Calculated properties

At the B1WC level, Au2CdSiSe4 (space group Pmn2_1, no. 31) shows a calculated energy band gap of 1.75 eV.

According to HISS, the (110) surface plane of Ta5Mn4Fe (space group P4/mmm, no. 123) (8.6 Å film) has a calculated energy band gap of 0.00 eV.

According to HSEsol+SOC, SiGe (space group Pmma) has a calculated energy band gap of 0.89 eV. In the lab, Si0.5Ge0.5 (alloy, amorphous) shows an optical gap of 1.43 eV (film, hydrogenated a-Si,Ge:H, about 50 at.% Ge, magnetron sputtered, Tauc plot).

At the DFT (PBEsol) level, NiPtSi2 (space group Pmn2_1, no. 31) shows a calculated energy band gap of 0.00 eV.